First-principles data

At the r²SCAN+rVV10 level, AlNaS2 in I4/mcm, No. 140 shows a computed band gap of 3.99 eV.
At the r2SCAN level, Os2TiHf in P4/mmm, No. 123 shows a phonon-limited resistivity at 300 K along the best direction in r2SCAN of 4.42 μΩ cm, a ratio of the highest to the lowest resistivity by direction in r2SCAN of 1.06, a phonon-limited resistivity at 77 K by Ziman's formula in r2SCAN of 0.56 μΩ cm, a rise of the phonon-limited resistivity with temperature at 300 K in r2SCAN of 0.379 % per K, a Drude lifetime of the electrons at 300 K of 67.4 fs and a plasma energy in r2SCAN of 4.01 eV.
At the r²SCAN+rVV10 level, TiLiCsSe3 in Cmc21, No. 36 shows a formation energy of -1.40 eV/atom.
According to G0W0 with spin-orbit coupling, TiPbGeO5 in P1, No. 1 has a computed band gap of 4.13 eV.
At the r²SCAN+rVV10 level, Zn2F5 in Immm, No. 71 shows a width of the clear window above the lowest plasmon of 0.48 eV, a width of the hyperbolic range of photon energy of 0.00 eV, a chroma C* of 53, a lightness L* of 60, a redness a* of 4 and a yellowness b* of 53.
At the r2SCAN level, Y2Yb2Sb3 in I213, No. 199 shows a volume of 28.4 Å³/atom.
According to HSE06, In3TlI4 in Pmm2, No. 25 has a computed band gap of 1.66 eV.
According to HSE06, wurtzite zinc sulfide has a net magnetic moment of 0.00 μB/atom.